Computed values

PET-OMat-S (machine-learned potential) run on CrNbN2 [R-3m, no. 166] (remark: without LO-TO splitting) finished: highest phonon wavenumber at q = 0 (without LO–TO splitting) = 602 cm^-1
DFT (LDA) run on WMoN2 [P3m1], +1.5% biaxial strain in the (10-10) plane finished: ΔE vs. the undeformed cell = 8.043 meV per atom, avg. in-plane stress (+ = tension) = 7.677 GPa
AM05 run on zinc-blende ZnSe [F-43m] (remark: doubtful: it includes the strain energy of another functional's geometry) finished: energy relative to wurtzite = -4.26 meV per atom
DFT-PBE run on Bi2ZrWO8 [C2], -2.4% biaxial strain in the (010) plane finished: effective mass of electrons = 0.86 m_e
DFT-PBEsol run on YScIn2N4 [Imma, no. 74], ordering with Imma symmetry, 62% of pairs unlike finished: configurational energy (Cmmm ordering taken as zero) = -3.081 meV per atom
SevenNet-l3i5 (machine-learned potential) run on LiSrGaP2 [I-4m2, no. 119], uniaxial strain ∥ [110]: -1% (remark: without LO-TO splitting) finished: highest phonon wavenumber at q = 0 (without LO–TO splitting) = 420 cm^-1
MEAM (force field) run on MnFeNi [P3m1, no. 156], uniaxial strain ∥ [0001]: -2.25% finished: ΔE vs. the undeformed cell = 3.873 meV per atom, uniaxial tensile stress (negative in compression) = -4.717 GPa
DFT-PBEsol run on GaAl2B2As5 [Imm2, no. 44], -3% uniaxial deformation along [100], cell otherwise fixed (remark: without LO-TO splitting) finished: highest phonon wavenumber at q = 0 (without LO–TO splitting) = 624 cm^-1
DFT (LDA) run on SnGe5Si2 [R3m, no. 160], -0.75% (0001) biaxial strain finished: density of states within about 0.2 eV of the Fermi energy = 0.049 states/eV per atom, ΔE vs. the undeformed cell = 1.393 meV per atom, avg. in-plane stress (+ = tension) = -1.279 GPa
EAM (force field) run on NiCu3 [Pmm2] finished: average volume per atom = 11.8 Å³/atom
PET-OMat-S (machine-learned potential) run on HfTiVN3 [P3m1, no. 156], -0.8% (10-10) biaxial strain finished: average volume per atom = 10.0 Å³/atom
DFT-PBEsol run on LiLaCdP2 [Pmmm, no. 47], at 5 GPa finished: average volume per atom = 18.0 Å³/atom